DFT results

formula  symmetry  functional  remark  highest phonon at Γ with LO-TO splitting [cm⁻¹]
inverse spinel Fe₂NiO₄  Imma  r2SCAN  with HSE06's ε∞  704